## cubic CuI(110) on top of rhombohedral GeTe(112̄0)
r2SCAN+rVV10 with HSE06 band edges results
E_v(CuI) - E_v(GeTe): -0.486 eV
E_c(CuI) - E_c(GeTe): 1.36 eV